Simulation summary

| formula | symmetry | theory | remark | result |
|---|---|---|---|---|
| Cr$_2$VS$_4$ | Cm, monoclinic | r²SCAN | - | pressure coefficient of the band gap dE_g/dP 5.4 meV/GPa; calculated slope of E$_g$ versus the natural logarithm of volume -0.44 eV; calculated dE_g^dir/d ln V -1.07 eV; log-log slope of magnetic moment versus volume 0.58; bulk modulus of elasticity 81.5 GPa |
| CaYGa | Pnma, orthorhombic | r²SCAN | - | heat of formation -0.49 eV/atom |
| Co$_5$Zn | P$\bar{6}$2m, hexagonal | r²SCAN | metallic, and in good metals electrons carry most of the heat | B/G 2.31; P-wave velocity V$_P$ 5.88 km/s; transverse wave speed c$_T$ 3.08 km/s; Debye sound velocity v$_D$ 3.45 km/s; Debye temperature 461 K; minimum lattice thermal conductivity 1.4 W/mK |
| NiPd$_8$Au$_2$ | P$\bar{1}$, triclinic | r²SCAN | - | avg. Bader vol. (Ni) 11.3 Å3; avg. Bader vol. (Pd) 15.1 Å3; avg. Bader vol. (Au) 17.1 Å3 |
| BaCu$_2$In | R$\bar{3}$m, rhombohedral | r²SCAN | - | 5p-projected electron count per Ba site in the occupied bands 6.0; DOS-weighted average of E − E$_F$ over occupied Ba 5p states -14.09 eV; 3d-projected electron count per Cu site in the occupied bands 9.8; DOS-weighted average of E − E$_F$ over occupied Cu 3d states -2.98 eV; 5s-projected electron count per In site in the occupied bands 1.4; DOS-weighted average of E − E$_F$ over occupied In 5s states -5.94 eV |
| MnAcGeO5 | #15 | r2SCAN+U | - | electron effective mass at 2° from the c axis 0.82 m_e; electron effective mass along [010] 2.8 m_e; electron eff. mass (2° off the (100) normal) 3.7 m_e |
| C$_{12}$H$_{20}$CuN$_{10}$O$_6$ | P$\bar{1}$, triclinic | r2SCAN+rVV10 shifted to the HSE06 gap | - | long-wavelength limit of the optical refractive index n$_∞$ 1.69; ε$_∞$ 2.86; refractive index n (λ = 589 nm) 1.72; birefringence in the long-wavelength limit 0.338; optical birefringence at 589 nm 0.361; reciprocal dispersive power 39 |
| ZnFe$_2$F$_6$ | P2$_1$/c, monoclinic | r2SCAN+U | - | closest Fe–F contact distance 2.00 Å; closest Zn–F contact distance 2.01 Å |